Simulation summary

compound & symmetry & functional & E_mix (ref. CsNaCd2Sb2 and CsNaMg2Sb2, both P-3m1) [meV/atom] \\
\hline
Cs2Na2MgCd3Sb4 & Cm & r²SCAN & -1.378 \\